First-principles data

When Ga₂In₂TeS₃ (Fmm2, no. 42) is calculated with MS1 (remark: doubtful: the cell and its end members may not have kept one structure), the ΔE_mix vs. I4/mcm InGaTe₂ and I4/mcm InGaS₂ is 18.33 meV per atom. We ran MS1 on Ga₂In₂Te₃S (Fmm2, no. 42) (remark: doubtful: the cell and its end members may not have kept one structure) and found that its ΔE_mix vs. I4/mcm InGaTe₂ and I4/mcm InGaS₂ is 12.43 meV per atom.